RbPbRhCl₆ (P312) by r²SCAN+rVV10 → average partial charge on rubidium by Bader partitioning 0.88 e, average partial charge on lead by Bader partitioning 1.33 e, average partial charge on rhodium by Bader partitioning 1.05 e, average partial charge on chlorine by Bader partitioning -0.54 e
CuSbSe (Pnma) by r2SCAN meta-GGA → average partial charge on copper by Bader partitioning 0.34 e, average partial charge on antimony by Bader partitioning 0.30 e, average partial charge on selenium by Bader partitioning -0.64 e